| crystal | symmetry | system | theory | remark | formation energy [eV/atom] | experimental value |
|---|---|---|---|---|---|---|
| Ag3Sn | Fm-3m | - | PET-OMat-S (machine-learned potential) | - | 0.01 | Ag3Sn (ε, Pmmn): formation enthalpy -16.7 kJ/mol, or -0.0433 eV/atom (298 K, nominal composition Ag0.744Sn0.256, tin solution calorimetry) |
| NbTaSi4 | F222 | - | PBEsol | - | -0.59 | - |
| AgCuI2 | R-3m | - | PBEsol | - | -0.18 | - |
| Sr2HfTiO6 | Pmm2 | - | rSCAN | doubtful: it includes the strain energy of another functional's geometry | -3.60 | - |
| BaMnIrAs2 | I-4m2 | - | PBE | - | -0.60 | - |
| W2Mo2Ge3Si5 | Pm | - | PET-MAD-S 1.6 (machine-learned potential) | - | -0.21 | - |
| YNbCS | R3m | - | r²SCAN | - | -1.19 | - |
| TiNbAlC | P-3m1 | 17% unlike-species pairs, P-3m1 ordering | WC | doubtful: it includes the strain energy of another functional's geometry | -0.69 | - |